[r2SCAN] Al2Ru2Sc [P4/mbm, tetragonal]: σ_abs/V for a small spherical nanoparticle in water at λ = 400–700 nm = 13 μm²/μm³, σ_abs/V for a small spherical nanoparticle in water at λ = 700–1350 nm = 5.0 μm²/μm³
[r2SCAN] VTa5Sb2 [P-4m2, tetragonal]: σ_abs/V for a small spherical nanoparticle in water at λ = 400–700 nm = 10 μm²/μm³, σ_abs/V for a small spherical nanoparticle in water at λ = 700–1350 nm = 3.8 μm²/μm³